Simulation summary

We ran r2SCAN ΔSCF on r2SCAN+rVV10 geometries on a surface Al atom (bonded to 9 Al, and to Co of the adsorbate; 0.2 Å above the adsorbate-free surface's top heavy atom; one of 3 alike) beside intact adsorbed CoCp(CO)2 on bare Al(111) (coverage 0.91 per nm²) (remark: its lab check passed, but had no case like this; partly dissociated, with a bond stretched by over 18%) and found that its E$_{B}$(Al 2p3/2) (E$_{F}$ = 0, calibrated to one experimental line) is 72.60 eV, its ΔBE(Al 2p3/2) vs. the substrate peak is -0.05 eV, its initial-state component of the Al 2p3/2 binding energy shift with respect to the substrate line is -0.05 eV and its relaxation contribution to the Al 2p3/2 chemical shift with respect to the substrate peak is 0.00 eV.